Ta2O5 in #59, biaxial ε_∥ = -3%, (001) plane | TM | E_strain 35.27 meV per atom | average in-plane stress (tensile positive) -12.79 GPa
InGa3PSb2As in #25, -3% axial strain along [001] at fixed cross-section | SevenNet-l3i5 (machine-learned potential) | E_strain 5.859 meV per atom | uniaxial stress (tension positive) -2.342 GPa
Sn3Pt2S8Se2 in P3m1, -1.5% uniaxial strain along [11-20], other dimensions held | r²SCAN+D3(BJ) | E_strain 2.428 meV per atom | uniaxial stress (tension positive) -2.416 GPa
InGa3N4 in #38, biaxial ε_∥ = -1%, (001) plane | r²SCAN | E_strain 1.908 meV per atom | average in-plane stress (tensile positive) -2.375 GPa